compound; symmetry; theory; AMSET-predicted p-type electrical conductivity at a carrier density of 10¹⁹ cm⁻³ and T = 600 K [S/cm]; hole mobility at p = 10¹⁹ cm⁻³ and 600 K (AMSET) [cm²/Vs]
Ga4SnSb2Se; I-42m; AMSET without the carriers' screening of phonons (r2SCAN's bands fitted to HSE06's, with spin-orbit coupling); 132; 82